{"compound": "α-cristobalite SiO2(101) slab bearing 4.9 single silanols (≡Si-OH) per square nanometer of surface", "system": "band of the O-H stretch of weakly hydrogen-bonded OH bonded to Si (one mode per cell) at the reacting site after the step O-H* + Ru(EtCp)(dmpd) → O-Ru(dmpd)* + EtCpH (dmpd = 2,4-dimethylpentadienyl), 1.6 nm² surface cell", "method": "PBEsol", "remark": "the product may have lower forms", "average bond length for the stretching mode [angstrom]": 0.998}